Simulation summary

compound; system; method; remark; Gibbs energy of the eighth transition state relative to the separated reactants (Si-N breaks, 25 °C) [kJ/mol]; G(product complex) − G(separated reactants) at 25 °C [kJ/mol]
the aqueous cleavage of the Si-N bond of Si(NH2)2F-NHSiH3 (a cluster model of silicon nitride) by water (helped by H2PO4⁻); 3 further explicit waters, etchant at 1 mol/L, associative path; ωB97M-V/C-PCM//B3LYP-D4; this method missed its lab check; -9.8; -52.5